Calculated properties

Formula & Space group & Method & Remark & ω_max(Γ) [cm-1] \\
\hline
Nb5Sn3 & I4/mcm & PET-OMAD-S (machine-learned potential) & without LO-TO splitting & 285 \\
NiAuPd2In2 & #156 & SevenNet-0 (machine-learned potential) & without LO-TO splitting & 154 \\
NiCu2Al2 & #160 & SevenNet-l3i5 (machine-learned potential) & without LO-TO splitting & 391 \\
SrCaPt3O8 & #160 & MACE-MPA-0 (machine-learned potential) & without LO-TO splitting & 560 \\
AlCu & #59 & r2SCAN & without LO-TO splitting & 356 \\
Na2Au2TeSe & #99 & r2SCAN & without LO-TO splitting & 168 \\
titanium monosilicide & #65 & PBEsol & without LO-TO splitting & 365 \\
Sn4S5Se3 & Cm & PET-MAD-S 1.6 (machine-learned potential) & without LO-TO splitting & 313 \\